compound & system & theory & remark & result \\
\hline
the aqueous cleavage of the Si-N bond of SiH3-NHSiH3 (a cluster model of hydrogen-rich nitride or polysilazane) by acid hydrolysis with H3O⁺ & 3 further explicit waters, etchant at 1 mol/L, an alternative to the lowest path found, associative path & ωB97M-V/SMD//B3LYP-D4 & this method missed its lab check; rough, as a constrained structure stands in for a saddle; ωB97M-V's Si-N barriers are far below those from measured etch rates & activation free energy at 25 °C (largest rise from the reactants or any earlier minimum) 38.9 kJ/mol \\
breaking of the Si-N bond by HF$_2$⁻(aq) in SiN_x modeled as the cluster Si(NH$_2$)F$_2$-N(SiH$_3$)$_2$ & 3 further explicit waters, etchant at 1 mol/L, an alternative to the lowest path found, associative path & PBE0-D3(BJ)/SMD//B3LYP-D4 & this method missed its lab check; ωB97M-V's Si-N barriers are far below those from measured etch rates & activation free energy at 25 °C (largest rise from the reactants or any earlier minimum) 68.3 kJ/mol \\
aqueous cleavage of the Ge-O bond of GeH2(GeH3)-OH (a cluster model of germanium) by F⁻ & 3 further explicit waters, etchant at 1 mol/L, associative path & ωB97M-V/C-PCM//B3LYP-D4 & this method missed its lab check; rough, as its top isn't a saddle & activation free energy at 25 °C (largest rise from the reactants or any earlier minimum) 83.6 kJ/mol; decadic logarithm of the Eyring–Polanyi rate per bond in s⁻¹ at 25 °C with etchant at 1 mol dm⁻³ -1.8 \\
Si-N bond-breaking reaction between the SiON model cluster Si(OSiH$_3$)(NH$_2$)$_2$-NHSiH$_3$ and water in aqueous solution & 3 further explicit waters, in pure water, associative path & LC-ωPBE-D3(BJ)/SMD//B3LYP-D4 & this method missed its lab check; ωB97M-V's Si-N barriers are far below those from measured etch rates & activation free energy at 25 °C (largest rise from the reactants or any earlier minimum) 79.4 kJ/mol; per-bond log10 TST rate (rate in s⁻¹) in water alone at T = 25 °C -1.1 \\
Si-N cleavage reaction in the SiN_x wet etch by aqueous H$_3$PO$_4$ (model cluster Si(NH$_2$)$_2$(OH)-NH$_2$) & 3 further explicit waters, etchant at 1 mol/L, an alternative to the lowest path found, associative path & ωB97M-V/C-PCM//B3LYP-D4 & this method missed its lab check; ωB97M-V's Si-N barriers are far below those from measured etch rates & activation free energy at 25 °C (largest rise from the reactants or any earlier minimum) 40.3 kJ/mol \\
the aqueous cleavage of the Si-N bond of Si(NHSiH3)(OSiH3)(OH)-NHSiH3 (a cluster model of silicon oxynitride) by HF & 3 further explicit waters, etchant at 1 mol/L, associative path & ωB97M-V/C-PCM//B3LYP-D4 & this method missed its lab check; ωB97M-V's Si-N barriers are far below those from measured etch rates & activation free energy at 25 °C (largest rise from the reactants or any earlier minimum) 56.3 kJ/mol; decadic logarithm of the Eyring–Polanyi rate per bond in s⁻¹ at 25 °C with etchant at 1 mol dm⁻³ 2.9 \\
aqueous oxidation of the Si-Si bond of SiF-Si under the dimer of a nine-atom cage cut from Si(100) and capped with H (a cluster model of silicon) by H2O2 & 3 further explicit waters, etchant at 1 mol/L, multistep oxidation & PBE0-D3(BJ)/SMD//B3LYP-D4 & this method missed its lab check & activation free energy at 25 °C (largest rise from the reactants or any earlier minimum) 70.3 kJ/mol; decadic logarithm of the Eyring–Polanyi rate per bond in s⁻¹ at 25 °C with etchant at 1 mol dm⁻³ 0.5 \\
Si-Si scission by H$_3$PO$_4$(aq) (Si model cluster: Si(SiH$_3$)(OH)$_2$-SiH$_3$) & 3 further explicit waters, etchant at 1 mol/L, an alternative to the lowest path found, associative path & LC-ωPBE-D3(BJ)/SMD//B3LYP-D4 & this method missed its lab check & activation free energy at 25 °C (largest rise from the reactants or any earlier minimum) 110.3 kJ/mol \\
aqueous Ge-O scission with F⁻ as the etching species (GeCl$_3$-OGeH$_3$ cluster for GeO$_2$) & 3 further explicit waters, etchant at 1 mol/L, associative path & ωB97M-V/C-PCM//B3LYP-D4 & this method missed its lab check; rough, as its top isn't a saddle & activation free energy at 25 °C (largest rise from the reactants or any earlier minimum) 49.2 kJ/mol; decadic logarithm of the Eyring–Polanyi rate per bond in s⁻¹ at 25 °C with etchant at 1 mol dm⁻³ 4.2 \\
the aqueous cleavage of the Si-N bond of Si(NHSiH3)2(OH)-NHSiH3 (a cluster model of silicon nitride) by water (helped by NH3) & 3 further explicit waters, etchant at 1 mol/L, associative path & LC-ωPBE-D3(BJ)/SMD//B3LYP-D4 & this method missed its lab check; ωB97M-V's Si-N barriers are far below those from measured etch rates & activation free energy at 25 °C (largest rise from the reactants or any earlier minimum) 67.9 kJ/mol; decadic logarithm of the Eyring–Polanyi rate per bond in s⁻¹ at 25 °C with etchant at 1 mol dm⁻³ 0.9 \\
aqueous cleavage of the Si-O bond of Si(OH)2-O in the ring Si(OH)2O(Si(OH)2O) (a cluster model of strained SiO2) by HF with H3O⁺ & 3 further explicit waters, etchant at 1 mol/L, its parts already together, associative path & ωB97M-V/SMD//B3LYP-D4 & this method missed its lab check & activation free energy at 25 °C (largest rise from the reactants or any earlier minimum) 30.5 kJ/mol; log10 of the Eyring rate constant per bond (s⁻¹) at 25 °C and 1 M preassociated etchant 7.5 \\
HCl attack on a Si(OH)F$_2$-OSiH$_3$ cluster representing SiO$_2$ with Si–O bond rupture in aqueous medium & 3 further explicit waters, etchant at 1 mol/L, its parts already together, associative path & r2SCAN-D4/SMD//B3LYP-D4 & this method missed its lab check & activation free energy at 25 °C (largest rise from the reactants or any earlier minimum) 89.0 kJ/mol; log10 of the Eyring rate constant per bond (s⁻¹) at 25 °C and 1 M preassociated etchant -2.8 \\